[r²SCAN] NbN (niobium nitride), (10-10)-oriented film, t ≈ 10 Å, outermost Nb atoms replaced with Hf: density of states within about 0.2 eV of the Fermi energy = 0.311 states/eV per atom
[r2SCAN+rVV10] PtPdSi2 [Pmn21, orthorhombic]: density of states within about 0.2 eV of the Fermi energy = 0.252 states/eV per atom
[PBEsol] NiAu [R-3m]: density of states within about 0.2 eV of the Fermi energy = 1.299 states/eV per atom, ⟨v_F⟩ = 2.897 10⁵ m/s, spin polarisation near the Fermi level = -68.85 %, maximum local spin moment = 0.483 μ_B
[PBE] rutile ruthenium dioxide (001), 7.8-Å-thick slab: density of states within about 0.2 eV of the Fermi energy = 0.515 states/eV per atom
[PBEsol] B2 YCu (110), 9.7-Å-thick slab: density of states within about 0.2 eV of the Fermi energy = 0.845 states/eV per atom
[PBE+rVV10L] In (indium) [P63/mmc, hexagonal]: density of states within about 0.2 eV of the Fermi energy = 0.451 states/eV per atom, ⟨v_F⟩ = 10.58 10⁵ m/s
[AM05] CuSn4 [Ccce], (110) surface, 5.7 Å film (remark: doubtful): density of states within about 0.2 eV of the Fermi energy = 0.409 states/eV per atom
[PBEsol] L12 Zr3Al (111), 5.0-Å-thick slab: density of states within about 0.2 eV of the Fermi energy = 1.967 states/eV per atom